| crystal | symmetry | system | functional | result |
|---|---|---|---|---|
| ordered Ge2.5Si0.5N4 | I-4 | neutral Vac_N center (next to 3 Ge), 28-atom cell, from the pure elements | DFT (PBEsol) | ΔE_f 2.61 eV |
| SrAs | P-62m | - | DFT (PBEsol) | lattice parameter a 8.247 Å; cell parameter along the c axis 6.112 Å; calculated density 4.499 g/cc; ⟨d_NN⟩ 2.846 Å; minimum interatomic distance 2.507 Å |
| ordered ZnSe0.8Te0.2 | I-4m2 | Sb_Zn center (site 1 of 3), 20% Sb | DFT (PBEsol) | lattice parameter a 3.989 Å; cell parameter along the c axis 31.89 Å; doped-site bond distance d_avg, averaged over the 4 nearest neighbours 2.969 Å; relative change in mean atomic volume 8.116 % |
| Sn2CGe(11-20) surface | R3m | 7.9 Å film | RPBE | calculated E_gap 0.21 eV |